Computed values

When Zr7NbPd2 [Amm2, No. 38] is calculated with PET-MAD-S 1.6 (machine-learned potential), the Debye temperature from elastic constants is 256.0 K. We ran MACE-MPA-0 (machine-learned potential) on Pb3S2Se [I4/mmm, No. 139] (at a pressure of 2 GPa) and found that its volume per atom is 27.2 Å3/atom. We ran mBEEF on Pb2CdS2Se [Cm] (+3% biaxial strain in the (001) plane) and found that its E_strain is 6.425 meV per atom and its avg. in-plane stress (+ = tension) is 1.201 GPa. When TiAs2O6H2 [P-3, No. 147] is calculated with rVV10, the volume per atom is 12.1 Å3/atom. We ran PBEsol on Zr3Ta3SiAs2 [P-62m, No. 189] and found that its enthalpy of formation is -0.75 eV/atom. When HfCu3Se3S [R3m] is calculated with AM05, the enthalpy of formation is -0.54 eV/atom. When Mg4CuGa [I422, No. 97] is calculated with LDA, the volume per atom is 18.0 Å3/atom. When Ni2AgIn [P4/mmm, No. 123] is calculated with HSE12s (remark: without LO-TO splitting), the highest Γ-point phonon frequency is 217 1/cm. We ran PBEsol on Sr3Ga2SnGe [Imm2] and found that its density of states within about 0.2 eV of the Fermi energy is 0.305 states/eV per atom, its G_VRH is 29.80 GPa, its polycrystalline Young's modulus (Hill) is 72.22 GPa, its polycrystalline Poisson's ratio ν (Hill average) is 0.212, its longitudinal wave velocity of the polycrystalline aggregate is 4.050 km s⁻¹ and its aggregate shear-wave velocity VS is 2.449 km s⁻¹. When In4P3Bi [Amm2, No. 38] (cell parameters taken from In4As3Bi) is calculated with r2SCAN, the lowest zone-center optical phonon frequency (negative if imaginary) is 32.98 1/cm. We ran r2SCAN on Pb2CdSnTe4 [R-3m, No. 166] and found that its volume per atom is 32.4 Å3/atom. We ran HSE06 on Zn3PbTe4 [P-43m, No. 215] and found that its computed bandgap energy is 0.55 eV. When MgCdZnS3 [R3m, No. 160] is calculated with SevenNet-0 (machine-learned potential), the lowest zone-center optical phonon frequency (negative if imaginary) is 49.10 1/cm. We ran PBEsol on TaCrC [P3m1, No. 156] and found that its Debye temperature from elastic constants is 516.0 K. We ran r2SCAN on MgNb2Ni3 [P4/mmm] (-0.8% biaxial strain in the (001) plane) and found that its volume per atom is 13.8 Å3/atom. We ran sX-LDA on LaAl2Si2 [P-3m1, No. 164] (cell parameters taken from MgAl2Si2) and found that its density of states within about 0.2 eV of the Fermi energy is 0.326 states/eV per atom.